Simulation summary

| formula | space group | system | method | remark | result |
|---|---|---|---|---|---|
| 2-atom Zn nanocluster on the clean (10-10) face of wurtzite-type ZnO | - | most favorable adsorption geometry found, cluster unreacted with the surface | HSE06+D3(BJ)//r2SCAN+rVV10 | the same calculation in r2SCAN+rVV10 missed its lab check | island binding energy per atom with respect to well-separated adatoms (> 0 if bound) -0.06 eV; single-atom removal energy, referenced to an isolated adatom on the surface -0.13 eV; mean adsorption energy per atom relative to free atoms (positive = exothermic) 0.86 eV |
| Hf0.5Zr0.5O2:(Ge,Ce) in the polar Pca2₁ phase, on 3.12% and 3.12% of cation sites respectively | - | no applied stress, Hf15Zr15GeCeO64 quasirandom supercell (one configuration), homogeneous reversal via polar-spacer layer interchange | r2SCAN+rVV10 | this method missed its lab check; another path to the same state is lower; real films switch at far lower fields | theoretical intrinsic coercivity from the steepest slope of the polarization-reversal path, forward 14.6 MV/cm; intrinsic coercive field for backward switching, from the steepest slope of the energy path 14.1 MV/cm |
| OsAl | Pm-3m | free-standing (110) slab, 1.06 nm thick,, 5-atomic-layer-thick film | RPBE on rescaled r2SCAN geometries | not checked against measurements | E − E_bulk per atom at 0 K 0.363 eV per atom; (E − E_bulk)/A at 0 K (A the nominal surface area) 2.24 J/m2 |
| OH-covered a-InGaZnO4 with 6.9 OH nm⁻² | - | reaction O-H* + Ta(NMe2)5 → O-Ta(NMe2)4* + HNMe2 (first ligand exchange), 1.16 nm² surface cell | r2SCAN+rVV10 | one patch of a glass that a learned potential made | ZPE correction to the adsorption energy of the unreacted adsorbed state -0.04 eV |
| monoclinic zirconium oxide | P21/c | Pt_Zr center, charge +2, spin 1, about C1 symmetry, nucleus: O with 3 Zr at 2.05 to 2.20 Å, 2.76 Å from the atom with the most spin | HSE06 | a lower, rearranged state exists; the sign means little, as η is near 1 | quadrupolar coupling constant χ of oxygen-17 1.18 MHz; nuclear quadrupole coupling asymmetry η 0.99 |
| a shorted capacitor of polar (Pca21) ZrO2 (001) between N-ended VN(111) electrodes | - | 8 cation planes thick, rock-salt VN strained to fit the film, abrupt single-domain model, polarization counted from cubic fluorite | LDA on r2SCAN+rVV10 geometries | the same calculation in HSE06 missed its lab check; the electrode is strained by up to 5.0%; an electrode reconstructed | φBn at the interface where P points from the film into the electrode 2.46 eV; Schottky barrier for holes ΦBp (P toward the contact) 1.38 eV |
| wurtzite-type GaN with chromium substituted on 4.17% of the cation sites | - | fully relaxed, single Ga46Cr2N48 SQS | r2SCAN+rVV10 | the gap is narrow, which makes responses unsure | mean Born effective charge of Ga, ⊥ c 2.65 e; mean Z*∥(Ga), parallel to c 2.78 e; mean Born effective charge of Cr, ⊥ c 2.63 e; mean Z*∥(Cr), parallel to c 2.40 e; mean Born effective charge of N, ⊥ c -2.65 e; mean Z*∥(N), parallel to c -2.76 e |
| Ru(0001) with no preadsorbed species | - | band of the symmetric Pt-C stretch of CH3 bonded to Pt (one mode per cell) at the reacting site after the step Pt(MeCp)Me3 → C9H15Pt* + H* (Pt(MeCp)Me3 dissociates at a C-H bond of the ring's methyl), cell area 1.0 nm² | PBEsol | the product may have lower forms | average interatomic distance in the bonds that stretch 2.033 Å |